Crystal; Space group; System; Method; Remark; Result; lab value
vacancy-ordered double perovskite rubidium chloroplatinate; Fm-3m; (001) plane strained biaxially by +1%, remaining dimensions unchanged; r2SCAN; doubtful; reciprocal of the direction-averaged inverse hole effective mass 2.823 m_0; -
ordered Mg0.5Cd0.5TlF3; P4/mmm; at 6 GPa; LDA; doubtful; reciprocal of the direction-averaged inverse hole effective mass 0.848 m_0; -
Ruddlesden–Popper Sr4Ti3O10; -; -; PBEsol; -; reciprocal of the direction-averaged inverse hole effective mass 1.414 m_0; -
K2TlPO4; Imm2; -; HLE17; doubtful; reciprocal of the direction-averaged inverse hole effective mass 1.744 m_0; -
Ga5P3Se3; Pmm2; -; GLLB-SC; -; reciprocal of the direction-averaged inverse hole effective mass 0.631 m_0; -
C20H14N2; P-1; -; r²SCAN+D3(BJ)-ATM; doubtful; reciprocal of the direction-averaged inverse hole effective mass 3.149 m_0; -
Ag3TlGa2S6; I-4; -; r2SCAN; -; "reciprocal of the direction-averaged inverse hole effective mass 0.408 m_0; VRH shear modulus G 17.35 GPa; Young's modulus E in the Hill approximation 47.63 GPa; C11 79.01 GPa; C12 55.70 GPa"; -
sulfurous anhydride; Aea2; ε_[010] = +2%, uniaxial; r²SCAN+D3(BJ); -; "reciprocal of the direction-averaged inverse hole effective mass 1.894 m_0; strain energy per atom 0.029 meV/atom; uniaxial stress (tension positive) 0.358 GPa"; -
ordered Al2Sn0.5Ge0.5Te; I-4; ε_[110] = -2.4%, uniaxial; r2SCAN; doubtful; reciprocal of the direction-averaged inverse hole effective mass 0.222 m_0; -
BeAg2HfS4; I-42m; -; vdW-DF3-opt2; doubtful; reciprocal of the direction-averaged inverse hole effective mass 2.107 m_0; -
Cd3Be2Se5; Imm2; -; LDA; -; reciprocal of the direction-averaged inverse hole effective mass 0.618 m_0; -
Ag4Cl2IBr; I-4; -; PBEsol; -; reciprocal of the direction-averaged inverse hole effective mass 0.551 m_0; -
monoclinic diarsenic tritelluride; -; strained +3% in shear between [001] and [010]; r²SCAN+D3(BJ); -; "reciprocal of the direction-averaged inverse hole effective mass 0.148 m_0; strain energy per atom 2.911 meV/atom; shearing stress (τ) 1.067 GPa"; unstrained As2Te3 (C2/m): hole mass 0.5 m_e
Mg2SiGeO6; P1; -0.75% uniaxial strain along [001]; PBEsol; doubtful: it relaxed to a cell whose proportions differ from the given one's by over 8%; "reciprocal of the direction-averaged inverse hole effective mass 1.446 m_0; strain energy per atom 0.118 meV/atom; uniaxial stress (tension positive) -0.679 GPa"; -
Na2TlInCl4; Imma; keeping the Na2TlInBr4 lattice; LDA; -; reciprocal of the direction-averaged inverse hole effective mass 2.557 m_0; -
tin oxalate; C2/c; -; r²SCAN+rVV10; doubtful; reciprocal of the direction-averaged inverse hole effective mass 1.608 m_0; -
Ca3Ga3Si2SbO14; P321; (0001) plane strained biaxially by +3%; r2SCAN; doubtful; reciprocal of the direction-averaged inverse hole effective mass 3.331 m_0; -
LiNbO3-type ZnSnO3; R3c; +1.2% uniaxial strain along [1-100]; r2SCAN; -; "reciprocal of the direction-averaged inverse hole effective mass 2.478 m_0; strain energy per atom 1.132 meV/atom; uniaxial stress (tension positive) 2.794 GPa"; -
CsAsS3; Immm; -; M06-SX; doubtful; reciprocal of the direction-averaged inverse hole effective mass 1.390 m_0; -
Al3GaBP5; Cm; -1% uniaxial strain along [001]; PBEsol; -; "reciprocal of the direction-averaged inverse hole effective mass 0.298 m_0; strain energy per atom 0.631 meV/atom; uniaxial stress (tension positive) -1.069 GPa"; -
K2TeAt6; I4/m; -; r2SCAN; doubtful; reciprocal of the direction-averaged inverse hole effective mass 0.551 m_0; -
K2Ti4O9; C2/m; -; PBEsol; doubtful; reciprocal of the direction-averaged inverse hole effective mass 4.723 m_0; -
NOClF4; I4cm; at 1 GPa; AK13; doubtful; reciprocal of the direction-averaged inverse hole effective mass 6.199 m_0; -
Ga2Al2B3N7; R3m; -; PBEsol; -; reciprocal of the direction-averaged inverse hole effective mass 0.687 m_0; -
In5BiSe9; Cm; -; r²SCAN+D3(BJ); doubtful; reciprocal of the direction-averaged inverse hole effective mass 1.009 m_0; -
ZnAl4As4S; R3m; -; r2SCAN; -; "reciprocal of the direction-averaged inverse hole effective mass 0.338 m_0; VRH shear modulus G 42.77 GPa; Young's modulus E in the Hill approximation 107.8 GPa; C11 140.0 GPa; C12 46.13 GPa"; -
2H β-CuCNS; -; strained +1.12% in shear between [0001] and [11-20]; r2SCAN; -; "reciprocal of the direction-averaged inverse hole effective mass 0.790 m_0; strain energy per atom 0.046 meV/atom; shearing stress (τ) 0.092 GPa"; -
AgAl2S3I; Cm; -; PBEsol; doubtful; reciprocal of the direction-averaged inverse hole effective mass 1.028 m_0; -
orthorhombic inverse perovskite Sr3SiO; -; strained +6.75% in shear between [010] and [001]; LDA; doubtful: the gap is so narrow that the bands may be inverted; reciprocal of the direction-averaged inverse hole effective mass 0.141 m_0; -
NaNCO; R3m; (0001) plane strained biaxially by +1.2%; LDA; -; "reciprocal of the direction-averaged inverse hole effective mass 2.165 m_0; strain energy per atom 0.551 meV/atom; ⟨σ∥⟩ (tension positive) 0.559 GPa"; -
C20F18; C2; -; r²SCAN+D3(BJ); -; reciprocal of the direction-averaged inverse hole effective mass 6.014 m_0; -
BaLa2MgS5; I4/mcm; ε_[110] = +2%, uniaxial; PBEsol; -; "reciprocal of the direction-averaged inverse hole effective mass 0.692 m_0; strain energy per atom 2.469 meV/atom; uniaxial stress (tension positive) 1.681 GPa"; -